Compound	Symmetry	Theory	Electron effective mass [m_0]
Sr2LuIn3O8	R-3m	HSE06	0.33